DFT results

Calculations on an O atom (bonded to 2 Ga and 1 Zn at 1.84 to 2.04 Å) in a-InGaZnO$_4$ at a low density of 5.24 g/cm³ (defect-free quenched configuration #5) with r2SCAN with semicore states (remark: such values missed their lab check; a learned potential made the glass; the sign means little, as η is near 1) yield a ¹⁷O quadrupolar coupling constant C_Q of 5.57 MHz.